Computed values

Within r2SCAN, LaPt5Si3 (Cmcm) is found to have a states at Fermi level with spin-orbit coupling of 0.30 per eV per atom and a cohesive energy with spin-orbit coupling of 5.78 eV/atom.
Within r2SCAN+rVV10, AsBa4I2Rh (P2/m) is found to have an electrons per atom (filled shells, As 4p) of 5.0, a band centre from the valence band top (filled shells, As 4p) of -0.61 eV, an electrons per atom (filled shells, I 5p) of 5.7 and a band centre from the valence band top (filled shells, I 5p) of -3.60 eV.
Br8In3MgNa3 (R-3m) was studied in r2SCAN+rVV10, where its mean Bader charge (Na) equals 0.87 e, its mean Bader charge (Mg) equals 1.72 e, its mean Bader charge (In) equals 0.73 e and its mean Bader charge (Br) equals -0.81 e.
Within HSE06, C10H11Cl5N2Re (P21/m) is found to have a theoretical band gap of 2.92 eV.
AlCuMg2 (P4mm) was studied in r2SCAN, where its states at the Fermi level per eV per atom of its element (Cu 3d) equals 0.063 and its states at the Fermi level per eV per atom of its element (Al 3p) equals 0.30.
Y2RuSi (Amm2) was studied in r2SCAN, where its bulk modulus equals 88 GPa.
Within r2SCAN+rVV10, As2HgSn2 (R-3m) is found to have a theoretical band gap of 0.00 eV.
Within HSE06, GaKO8S2 (C2/m) is found to have a theoretical band gap of 6.78 eV.
Within r2SCAN, AsLaPPd2 (P4/nmm) is found to have a mean interband ε2 from 800 to 2500 nm of 34.
B2Pt8Si (C2/m) was studied in r2SCAN, where its shear modulus equals 45.2 GPa, its Young's modulus equals 127 GPa, its Poisson ratio equals 0.40, its density equals 17.1 g/cm³, its hydrostatic bulk modulus equals 197 GPa and its universal anisotropy index equals 7.2.
HfLi2O6Te (R3) was studied in r2SCAN, where its elastic constant (C11) equals 258 GPa, its elastic constant (C12) equals 47.4 GPa, its elastic constant (C13) equals 95.1 GPa, its elastic constant (C33) equals 273 GPa, its elastic constant (C44) equals 127 GPa and its elastic constant (C14) equals -29.8 GPa.
MgAu6Ge2 (C2/m) was studied in r2SCAN, where its energy of formation equals -0.06 eV/atom.